First-principles data

harmonic transition-state theory on RPBE//rev-vdW-DF2 gives CCCCC(ads) → CCCC(ads) + C(ads) on Ru(10-15) a lg(k_fwd/s⁻¹) at 200 °C of 1.7, a lg(k_fwd/s⁻¹) at 300 °C of 3.7, a lg(k_fwd/s⁻¹) at 400 °C of 5.1 and a log10 of the reverse rate constant in s⁻¹ at 300 °C, per site at unit coverages of -1.9. harmonic transition-state theory on optB88-vdW//rev-vdW-DF2 gives the reaction CNH* → CN* + H* on Mo(110) (remark: the same calculation in rev-vdW-DF2 missed its lab check on barriers) a lg(k_fwd/s⁻¹) at 200 °C of 4.5, a lg(k_fwd/s⁻¹) at 300 °C of 6.1, a lg(k_fwd/s⁻¹) at 400 °C of 7.2 and a log10 of the reverse rate constant in s⁻¹ at 300 °C, per site at unit coverages of -1.4. harmonic transition-state theory on rev-vdW-DF2 gives dissociation of adsorbed NHNH into 2 adsorbed NH on Rh(111) (remark: this method missed its lab check on barriers) a lg(k_fwd/s⁻¹) at 200 °C of 5.2, a lg(k_fwd/s⁻¹) at 300 °C of 6.6, a lg(k_fwd/s⁻¹) at 400 °C of 7.6, a log10 of the reverse rate constant in s⁻¹ at 300 °C, per site at unit coverages of -8.4 and a log10 of the reaction probability per incident gas molecule at 300 °C of 0.0. harmonic transition-state theory on r2SCAN+rVV10//rev-vdW-DF2 predicts that the reaction CCHCHCHC* → CHCHCHC* + C* on Ir(111) (remark: the same calculation in rev-vdW-DF2 missed its lab check on barriers) has a lg(k_fwd/s⁻¹) at 200 °C of -4.8, a lg(k_fwd/s⁻¹) at 300 °C of -1.8, a lg(k_fwd/s⁻¹) at 400 °C of 0.3 and a log10 of the reverse rate constant in s⁻¹ at 300 °C, per site at unit coverages of 2.5.